{"compound": "Pd2RhTe4", "space_group": "C2/m", "method": "DFT-r2SCAN", "intraband plasma frequency [eV]": 3.87, "rms electron group velocity at EF [×10⁵ m/s]": 5.23, "bulk resistivity × electron mean free path [×10⁻¹⁶ Ω m²]": 18.4, "plasma frequency along the direction where it is lowest [eV]": 3.18, "maximum plasma frequency [eV]": 4.57, "ρλ product along the best axis [×10⁻¹⁶ Ω m²]": 13.7}
{"compound": "ZnS (zinc sulfide)", "space_group": "#156", "method": "r2SCAN shifted to the HSE06 gap", "static refractive index n(0)": 2.28, "electronic dielectric constant": 5.21, "589 nm refractive index": 2.37, "Δn (long-wavelength limit)": 0.006, "birefringence (λ = 589 nm)": 0.006, "Abbe no.": 20, "experimental value": "ZnS (cubic, F-43m): refractive index = 2.3 (at 1060 nm, 298 K); ZnS (phase not stated): electronic permittivity = 5.2; ZnS (wurtzite, P63mc): size of the birefringence = 0.02"}
{"compound": "Ti12GaAl3", "space_group": "Pmmm", "method": "DFT-r2SCAN", "Ti 3d PDOS per atom integrated over occupied states": 2.9, "mean energy of the filled titanium 3d states measured from the Fermi level [eV]": -1.25, "Ga 4s PDOS per atom integrated over occupied states": 1.2, "mean energy of the filled gallium 4s states measured from the Fermi level [eV]": -6.97, "Ga 4p PDOS per atom integrated over occupied states": 2.9, "mean energy of the filled gallium 4p states measured from the Fermi level [eV]": -2.44}
{"compound": "Hf2Rh", "space_group": "I4/mmm", "method": "DFT-r2SCAN", "mean Bader basin volume V_Bader of Hf [Å³]": 16.4, "mean Bader basin volume V_Bader of Rh [Å³]": 21.9}
{"compound": "Ag2CuF4 (silver copper fluoride)", "space_group": "#65", "method": "r2SCAN+U", "enthalpy of formation [eV per atom]": -1.44}
{"compound": "Bi3GaSb2O11", "space_group": "Pc", "method": "DFT-r2SCAN", "nearest-neighbour Ga–O distance [Å]": 1.94, "nearest-neighbour Sb–O distance [Å]": 1.97, "nearest-neighbour Bi–O distance [Å]": 2.15}
{"compound": "alpha-ZrSb2", "method": "DFT-r2SCAN", "remark": "metallic, and in good metals electrons carry most of the heat", "bulk/shear modulus ratio": 1.60, "P-wave velocity VP [km/s]": 4.60, "speed of sound (transverse waves) [km/s]": 2.68, "average sound velocity [km/s]": 2.98, "Debye temperature TD [K]": 304, "lower limit of lattice thermal conductivity [W/(m K)]": 0.65}
{"compound": "La2Rh3IrSi4", "space_group": "P-4m2", "method": "DFT-r2SCAN", "modulus of rigidity [GPa]": 89.1, "elastic modulus [GPa]": 219, "Poisson's ratio (μ)": 0.23, "density [g cm⁻³]": 8.39, "bulk modulus [GPa]": 131, "A^U": 0.64}
{"compound": "Rb3TcN3", "space_group": "P21/c", "method": "DFT-r2SCAN", "nearest-neighbour Tc–N distance [Å]": 1.77, "nearest-neighbour Rb–N distance [Å]": 2.71}
{"compound": "intermetallic CaLaNi2", "space_group": "#38", "method": "DFT-r2SCAN", "volume-normalized absorption cross section of a small nanosphere in water (400–700 nm) [μm²/μm³]": 16, "volume-normalized absorption cross section of a small nanosphere in water (700–1350 nm) [μm²/μm³]": 5.8}
{"compound": "ordered BaAuAs0.5P0.5", "space_group": "#187", "method": "r2SCAN+rVV10", "Ba 5p PDOS per atom integrated over occupied states": 6.0, "mean energy of the filled barium 5p states measured from the Fermi level [eV]": -13.98, "Au 5d PDOS per atom integrated over occupied states": 9.7, "mean energy of the filled gold 5d states measured from the Fermi level [eV]": -5.19, "As 4s PDOS per atom integrated over occupied states": 1.8, "mean energy of the filled arsenic 4s states measured from the Fermi level [eV]": -11.18}
{"compound": "Ni2ZnP", "space_group": "Pnma", "method": "DFT-r2SCAN", "modulus of rigidity [GPa]": 63.0, "elastic modulus [GPa]": 167, "Poisson's ratio (μ)": 0.33, "density [g cm⁻³]": 7.44, "bulk modulus [GPa]": 158, "A^U": 1.1}